Calculated properties

MACE-MPA-0 (machine-learned potential) gives rhombohedral Sn3SiGe4 in R3 (+1% biaxial strain in the (0001) plane) an elastic strain energy of 1.084 meV/atom and a mean in-plane stress (negative in compression) of 0.683 GPa.
MACE-MPA-0 (machine-learned potential) predicts that a freestanding sheet of BiSbTe3 (+1.6% biaxial strain in its plane) has an elastic strain energy of 3.348 meV/atom and a mean in-plane stress (σxx + σyy)/2 (negative in compression) of 0.976 N/m.
rigid-ion Morse (force field) predicts that orthorhombic BaSrTi2O6 in Amm2 (-1.5% uniaxial strain along [001]) (remark: doubtful) has an elastic strain energy of 1.323 meV/atom and a stress along the uniaxial loading direction (positive for tension) of -2.299 GPa.
WC predicts that rock-salt PbSe (-3% uniaxial strain along [111]) has an elastic strain energy of 3.398 meV/atom and a stress along the uniaxial loading direction (positive for tension) of -1.246 GPa.
Stillinger-Weber (force field) predicts that rhombohedral Cd3Zn2S5 in R3m (-2% uniaxial strain along [11-20]) has an elastic strain energy of 3.271 meV/atom and a stress along the uniaxial loading direction (positive for tension) of -2.215 GPa.
MACE-MPA-0 (machine-learned potential) gives monoclinic MnFePt2Ni4 in C2/m (+0.75% uniaxial strain along [001]) an elastic strain energy of 0.562 meV/atom and a stress along the uniaxial loading direction (positive for tension) of 1.864 GPa.
PET-OMAD-S (machine-learned potential) gives tetragonal CuIn5Se8 in P-42m (+2% biaxial strain in the (001) plane, other dimensions held) an elastic strain energy of 4.427 meV/atom and a mean in-plane stress (negative in compression) of 1.245 GPa.
SevenNet-0+D3(BJ) (machine-learned potential) gives rhombohedral Al2AsP in R3m (+1% biaxial strain in the (11-20) plane) an elastic strain energy of 1.889 meV/atom and a mean in-plane stress (negative in compression) of 1.413 GPa.